At the GGA-PBEsol level, Ga migration by the vacancy mechanism in MgO in Fm-3m (path: the lowest for long-range travel, on Mg's site, paired with a vacancy of Mg, charge -1) (remark: a rival form or path lies close; not checked against measurements) shows a lowest principal value of the elastic dipole difference, saddle point minus orientation-averaged ground state (positive = expansive) of -2.3 eV, a middle eigenvalue of ΔP = P_saddle − ⟨P_ground state⟩, with ⟨ ⟩ the average over orientations (positive for lattice expansion) of 0.1 eV and a largest principal value of the saddle-point elastic dipole tensor relative to the orientationally averaged ground-state dipole tensor (positive for lattice expansion) of 13.9 eV.